rev-vdW-DF2 run on an adlayer of CH on Si-terminated tetragonal MoSi2(112), 1.24 nm² cell (remark: not checked against measurements) finished: average formation energy per adsorbed species at 0.8 per square nanometre, relative to CH4 and H2 in the gas phase = 0.80 eV, average formation energy per adsorbed species at 3.2 per square nanometre, relative to CH4 and H2 in the gas phase = 0.93 eV, average formation energy per adsorbed species at 9.7 per square nanometre, relative to CH4 and H2 in the gas phase = 1.26 eV